When a freestanding (001)-oriented monoclinic HfO2 (P21/c) thin film with a thickness of 6 cation layers (O-to-N exchange at 3:2, 1× per face per 26 Å² cell) is calculated with HSE06 on r2SCAN+rVV10 geometries (remark: not checked against measurements; the k-mesh can miss a band edge), the mean electron affinity χ of the two faces, referenced to the bulk conduction band minimum is 3.15 eV. We ran r2SCAN+rVV10 on a free-standing Hf0.5Zr0.5O2 slab (parent phase: polar orthorhombic Pca21, orientation: (010), cation layers: 2) (spontaneous polarization along c, Hf/Zr/Hf/Zr plane sequence, top and bottom surfaces each with 2 H2O added per 27 Å²) (remark: not checked against measurements; sensitive to the arrangement of H; the k-mesh can miss a band edge) and found that its mean electron affinity χ of the two faces, referenced to the bulk conduction band minimum is 2.43 eV.